DFT results

B3LYP-D4/C-PCM with no outer waters run on aqueous [Mg(C2H4NO2)(OH)(H2O)3], octahedral, singlet, ligand bound by 1 amine N and 1 carboxyl O; ligand, in any protonation state: glycinate finished: distance from the Mg center to the coordinated carboxyl oxygen = 2.051 Å, r(Mg–N_amine) = 2.199 Å, Mg–O distance to the hydroxido ligand = 1.987 Å, length of the shortest Mg–OH₂ bond = 2.122 Å, maximum Mg–O(water) bond length = 2.223 Å